Computed values

When gaseous Sb(SMe)3⁻ (doublet, anion of: tris(methanethiolato)antimony) is calculated with ωB97X-D3(BJ), the shortest centre–ligand Sb–S bond distance is 2.427 Å, the largest Sb–S separation between centre and ligand is 2.608 Å, the smallest angle subtended at antimony by two bonded sulfur atoms is 81 degrees and the widest S–Sb–S angle is 149 degrees.